DFT results

A P atom (bonded to 3 Cl) of intact adsorbed PCl3 on hydroxylated monoclinic HfO2(-111), with 2.3 terminal OH and 2.3 bridging OH per nm² (coverage 0.76 per nm²) was studied in r²SCAN+rVV10 (remark: at best metastable, as a reacted form is lower), where its shortest bond length P-Cl equals 2.07 Å, its longest bond length P-Cl equals 2.12 Å and its height above the adsorbate-free surface's top heavy atom equals 1.4 Å.